Computed values

tetragonal magnesium cadmium zinc telluride MgCdZn₂Te₄ in I4̄2m, antimony dopant on a tellurium site
functional: r²SCAN, against HSE06's band edges
dopant acceptor level above the VBM: 0.76 eV
deepest defect energy level (above the VBM or below the CBM, whichever is closer): 0.76 eV

rhombohedral lithium yttrium telluride Li₃Y₅Te₈ in R3̄m
functional: r²SCAN+rVV10
E_form: -1.6 eV/atom

triclinic Si₃S₅ in P1̄
functional: HSE
calculated minimum direct band gap: 2.97 eV

hexagonal intermetallic CsMgBi in P6₃/mmc, (101̄1) face
functional: r²SCAN+rVV10
γ_surf: 0.4 J/m²

tetragonal Cd₆Te₅S in P4̄2₁m
functional: r²SCAN
r2SCAN electronic dielectric constant: 7.24

orthorhombic intermetallic ErRh₃Be₂ in Imma, (121) face
functional: GGA-PBEsol
γ_surf: 2.1 J/m²

AgRhSe2 in R3m
functional: r²SCANh
calculated minimum direct band gap: 1.26 eV
calculated Eg (with SOC): 0.88 eV
crystal density: 7.39 g/cm^3
energy above the lowest-energy combination of other phases: 3 meV/atom

Bi4AuTe3 in R-3m
functional: r²SCAN+rVV10
total magnetic moment per atom: 0.0 μB/atom

orthorhombic potassium magnesium oxide K₂MgO₂ in Ibam
functional: HSE
calculated minimum direct band gap: 4.62 eV

hexagonal Ge₂Ta₄N₃ in P6̄m2
functional: r²SCAN
crystal density: 13.12 g/cm^3
cohesive energy Ec: 6.74 eV/atom
density of states at the Fermi level: 0.286 per eV per atom

trigonal nickel zirconium telluride NiZr₃Te₆ in P3̄1m
functional: r²SCAN
E_form: -0.9 eV/atom

TaV3Ru6 in P21/m, (100) surface
functional: r²SCAN
γ_surf: 2.9 J/m²